* gas-phase dissociative ionization e⁻ + nBuOH → CH3CH2CH2CHOH + H⁺ + 2 e⁻, parent molecule: 1-butanol: ωB97M-V//ωB97X-D3(BJ) minimum energy thermochemically required for the reaction at 0 K 17.44 eV
* gas-phase dissociative electron attachment e⁻ + Nb(NtBu)H → NbH⁻ + NtBu: r2SCAN-D4//ωB97X-D3(BJ) (remark: not checked against measurements; a ground state's spin is unsure) minimum energy thermochemically required for the reaction at 0 K 4.72 eV
* Br⁻ + As channel in DEA to gaseous AsBr: r2SCAN-D4//ωB97X-D3(BJ) (remark: not checked against measurements) minimum energy thermochemically required for the reaction at 0 K -0.51 eV
* HfClBr$_{2}$ + Br⁻ channel of DEA to gaseous HfClBr$_{3}$: B2GP-PLYP-D3(BJ)//ωB97X-D3(BJ) (remark: not checked against measurements) minimum energy thermochemically required for the reaction at 0 K 1.39 eV
* appearance of F⁺ from gaseous IrOF under electron impact (co-products: IrO + 2 e⁻): B2GP-PLYP-D3(BJ)//ωB97X-D3(BJ) (remark: not checked against measurements; a ground state's spin is unsure) minimum energy thermochemically required for the reaction at 0 K 22.72 eV
* the gas-phase ion-pair formation e⁻ + YCl3(CO) → YCl2(CO)⁺ + Cl⁻ + e⁻: r2SCAN-D4//ωB97X-D3(BJ) (remark: not checked against measurements) minimum energy thermochemically required for the reaction at 0 K 7.99 eV
* appearance of Cl⁺ from gaseous NiClBr under electron impact (co-products: NiBr + 2 e⁻): ωB97M-V//ωB97X-D3(BJ) (remark: not checked against measurements) minimum energy thermochemically required for the reaction at 0 K 16.63 eV
* the gas-phase ion-pair formation e⁻ + MeNH2 → CH2NH2⁺ + H⁻ + e⁻, parent molecule: methylamine: PBE0-D3(BJ)//ωB97X-D3(BJ) (remark: not checked against measurements) minimum energy thermochemically required for the reaction at 0 K 9.56 eV
* gas-phase dissociative electron attachment e⁻ + AuCl(CNMe) → Au(CNMe)⁻ (as loosely held pieces) + Cl, CNMe: methyl isocyanide: B2GP-PLYP-D3(BJ)//ωB97X-D3(BJ) (remark: not checked against measurements) minimum energy thermochemically required for the reaction at 0 K 3.07 eV
* dissociative attachment process e + TeO$_{2}$F$_{2}$ → F + TeO$_{2}$F⁻ in the gas phase: PBE0-D3(BJ)//ωB97X-D3(BJ) (remark: not checked against measurements) minimum energy thermochemically required for the reaction at 0 K -0.96 eV
* the gas-phase dissociative electron attachment e⁻ + PH2Br → PHBr⁻ + H: B2GP-PLYP-D3(BJ)//ωB97X-D3(BJ) (remark: not checked against measurements) minimum energy thermochemically required for the reaction at 0 K 1.68 eV
* dissociative ionization of gas-phase SiClBr$_{3}$ by electron impact to give SiBr$_{3}$⁺ + Cl + 2e⁻: r2SCAN-D4//ωB97X-D3(BJ) (remark: not checked against measurements) minimum energy thermochemically required for the reaction at 0 K 12.06 eV
* the gas-phase ion-pair formation e⁻ + c-C4H2F6 → C4HF6⁺ (SMILES FC1(F)[CH]C(F)(F)C1(F)F) (rearranged) + H⁻ + e⁻, parent molecule: 1,1,2,2,3,3-hexafluorocyclobutane: r2SCAN-D4//ωB97X-D3(BJ) (remark: not checked against measurements) minimum energy thermochemically required for the reaction at 0 K 11.78 eV
* gas-phase dissociative ionization e⁻ + ZnEtF → ZnF + C2H5⁺ + 2 e⁻: CCSD(T)//ωB97X-D3(BJ) (remark: not checked against measurements) minimum energy thermochemically required for the reaction at 0 K 11.23 eV
* TiF$_{3}$ + Cl⁻ channel of DEA to gaseous TiF$_{3}$Cl: B2GP-PLYP-D3(BJ)//ωB97X-D3(BJ) (remark: not checked against measurements) minimum energy thermochemically required for the reaction at 0 K 0.55 eV
* BCl + Br⁻ channel of DEA to gaseous BClBr: CCSD(T)//ωB97X-D3(BJ) (remark: not checked against measurements) minimum energy thermochemically required for the reaction at 0 K -0.75 eV
* the gas-phase dissociative electron attachment e⁻ + InHBr → InH⁻ + Br: PBE0-D3(BJ)//ωB97X-D3(BJ) (remark: not checked against measurements) minimum energy thermochemically required for the reaction at 0 K 1.93 eV
* TaF + H⁻ channel of DEA to gaseous TaHF: CCSD(T)//ωB97X-D3(BJ) (remark: not checked against measurements; a ground state's spin is unsure; spin-contaminated) minimum energy thermochemically required for the reaction at 0 K 1.93 eV
* O⁻ formation from gaseous TiOF$_{2}$ by electron-induced ion-pair dissociation, leaving TiF$_{2}$⁺: CCSD(T)//ωB97X-D3(BJ) (remark: not checked against measurements; some of this molecule's thresholds have a large triples correction) minimum energy thermochemically required for the reaction at 0 K 13.49 eV
* gas-phase ion-pair formation e⁻ + MoO2Et → Mo(O)Et⁺ (rearranged) + O⁻ + e⁻: CCSD(T)//ωB97X-D3(BJ) (remark: not checked against measurements; some of this molecule's thresholds have a large triples correction; a ground state's spin is unsure) minimum energy thermochemically required for the reaction at 0 K 12.66 eV
* gas-phase electron-impact dissociative ionization P(SiH$_{3}$)$_{2}$ + e⁻ → SiH$_{3}$⁺ + P(SiH$_{3}$) + 2e⁻: B2GP-PLYP-D3(BJ)//ωB97X-D3(BJ) (remark: not checked against measurements) minimum energy thermochemically required for the reaction at 0 K 10.90 eV
* gas-phase ion-pair formation e⁻ + CF3C≡CH → CF3CC⁺ (rearranged) + H⁻ + e⁻, parent molecule: 3,3,3-trifluoropropyne: CCSD(T)//ωB97X-D3(BJ) (remark: not checked against measurements) minimum energy thermochemically required for the reaction at 0 K 15.17 eV
* the gas-phase dissociative ionization e⁻ + MoO2I → MoO2⁺ + I + 2 e⁻: PBE0-D3(BJ)//ωB97X-D3(BJ) (remark: not checked against measurements) minimum energy thermochemically required for the reaction at 0 K 11.89 eV
* loss of a neutral Co atom on electron ionization of gaseous Co(NH$_{2}$) to leave NH$_{2}$⁺ and 2 free electrons: CCSD(T)//ωB97X-D3(BJ) (remark: not checked against measurements) minimum energy thermochemically required for the reaction at 0 K 14.08 eV
* dissociative ionization of gas-phase ReO$_{2}$Br by electron impact to give ReO$_{2}$⁺ + Br + 2e⁻: PBE0-D3(BJ)//ωB97X-D3(BJ) (remark: not checked against measurements; a ground state's spin is unsure) minimum energy thermochemically required for the reaction at 0 K 13.37 eV
* appearance of Cl⁺ from gaseous CuCl(N$_{2}$) under electron impact (co-products: Cu(N$_{2}$) + 2 e⁻): r2SCAN-D4//ωB97X-D3(BJ) (remark: not checked against measurements; a ligand is only loosely held, with no true bond) minimum energy thermochemically required for the reaction at 0 K 18.22 eV
* gas-phase dissociative ionization e⁻ + GaMe2(OEt) → GaMe2 + OEt⁺ (rearranged) + 2 e⁻: CCSD(T)//ωB97X-D3(BJ) (remark: not checked against measurements) minimum energy thermochemically required for the reaction at 0 K 10.54 eV
* the gas-phase dissociative electron attachment e⁻ + HfF(NH3) → HfF⁻ + NH3: CCSD(T)//ωB97X-D3(BJ) (remark: not checked against measurements) minimum energy thermochemically required for the reaction at 0 K 0.74 eV
* Br⁻ formation from gaseous CCl$_{2}$BrI by electron-induced ion-pair dissociation, leaving CCl$_{2}$I⁺: B2GP-PLYP-D3(BJ)//ωB97X-D3(BJ) (remark: not checked against measurements) minimum energy thermochemically required for the reaction at 0 K 6.70 eV
* gas-phase EI fragmentation pathway AlH(NH$_{2}$) + e⁻ → [AlH]⁺ + NH$_{2}$ + 2e⁻: B2GP-PLYP-D3(BJ)//ωB97X-D3(BJ) (remark: not checked against measurements) minimum energy thermochemically required for the reaction at 0 K 11.21 eV
* the gas-phase dissociative electron attachment e⁻ + SiH(NsBu2) → Si(NsBu2)⁻ + H: r2SCAN-D4//ωB97X-D3(BJ) (remark: not checked against measurements; a ground state's spin is unsure) minimum energy thermochemically required for the reaction at 0 K 2.72 eV
* gas-phase electron-impact dissociative ionization BCl(NH$_{2}$)$_{2}$ + e⁻ → NH$_{2}$⁺ + BCl(NH$_{2}$) + 2e⁻: ωB97M-V//ωB97X-D3(BJ) (remark: not checked against measurements) minimum energy thermochemically required for the reaction at 0 K 16.70 eV